DFT results

DFT (LDA) gives a (100) surface slab of Hf1 Rh1 Si1 (about 13 Å thick, with Nb for the outermost Hf) (remark: doubtful) a work function of 3.46 eV. HISS predicts that Ag5 Al3(11-20) in R3m, no. 160 (5.8 Å film) has a work function of 4.05 eV.